First-principles data

Formula; Space group; System; Method; Remark; Calculated band-gap energy [eV]; measured
Zr4SbC2As; P-6m2, #187; -; DFT-LDA; -; 0.00; -
Cs2Li2SSe; P4mm, #99; -; CAM-B3LYP; -; 6.17; -
Cd2HgTe3; Cmc21, #36; -; DD-r2SCANH; -; 1.20; -
rock salt NaBr; -; strained +1.12% in shear between [110] and [001]; r2SCANh; -; 5.66; unstrained NaBr (rock-salt, Fm-3m): band gap 7.5 eV (approximate)
In3AlP2Sb2; Pmm2, #25; -; HSE; -; 0.73; -
TiVB4; P6/mmm, #191; -; HSE; -; 0.00; -
P2S3; P21/c, #14; fixed As2S3 cell; HSE06+D3(BJ); -; 3.04; -
Mg2PbGeN4; Pmn21, #31; fixed Mg2SnGeN4 cell; HSE12s; -; 2.21; -
HgBeZnTe3; P3m1, #156; -; HSE; -; 1.44; -
L12 CrNi3; Pm-3m, #221; ε = +2% along [001], all other strain components zero; WC; -; 0.00; -
AlB2-type CrB2; -; under biaxial strain of +0.75% in the (11-20) plane; DFT-LDA; -; 0.00; unstrained CrB2 (P6/mmm): band gap 0 eV (a metal, no gap)
GdIr2Si2; I4/mmm, #139; under biaxial strain of +2% in the (001) plane; r²SCAN; -; 0.00; -
BaCaTiSnO6; F-43m, #216; -; HSE; -; 4.86; -
BaPtSO6; P312; -; evGW@r2SCAN; -; 4.95; -
Fr2CuAgS3O; Cm, #8; -; AM05+U; -; 1.06; -
K2TlAsCl6; R3, #146; under biaxial strain of +0.8% in the (11-20) plane; rSCAN; doubtful: the cells may differ in a second way, such as a distortion that only some of them made, so their differences needn't come from the stated change; 2.70; -